Formula & Symmetry & Method & Excess of the least direct gap over the band gap by DD-r2SCANH [eV] \\
\hline
β-PtO2 & - & DD-r2SCANH with spin-orbit coupling & 0.22 \\
PbLuCuSe2S & Cmcm, No. 63 & DD-r2SCANH with spin-orbit coupling & 0.30 \\
AsPO4 & P2_1, No. 4 & DD-r2SCANH with spin-orbit coupling & 0.21 \\
Ba2WO5 & P4mm & DD-r2SCANH with spin-orbit coupling & 0.15 \\
GaRhO3 & R3m, No. 160 & DD-r2SCANH with spin-orbit coupling & 0.20 \\
RbAu(SeO4)2 & C2/m, No. 12 & DD-r2SCANH with spin-orbit coupling & 0.00 \\
CaPb2TeO6 & P2_1/c, No. 14 & DD-r2SCANH with spin-orbit coupling & 0.07 \\
CaLaO(BO3) & P-62m, No. 189 & DD-r2SCANH with spin-orbit coupling & 0.00 \\
MgGa2Ge2O8 & P2_1/c, No. 14 & DD-r2SCANH with spin-orbit coupling & 0.04 \\
BaSr2GaS4Cl & I4/mcm, No. 140 & DD-r2SCANH with spin-orbit coupling & 0.02 \\
MgBr2 & P-3m1, No. 164 & DD-r2SCANH with spin-orbit coupling & 0.00 \\
Na2Li3AuO4 & C2/m, No. 12 & DD-r2SCANH with spin-orbit coupling & 0.00 \\
BaScHO2 & P4/mmm, No. 123 & DD-r2SCANH with spin-orbit coupling & 0.43 \\
CsAsF4 & P2_1, No. 4 & DD-r2SCANH with spin-orbit coupling & 0.02 \\
RbCuS & Cmcm, No. 63 & DD-r2SCANH with spin-orbit coupling & 0.42 \\
La2BePdO6 & R-3, No. 148 & DD-r2SCANH with spin-orbit coupling & 0.00 \\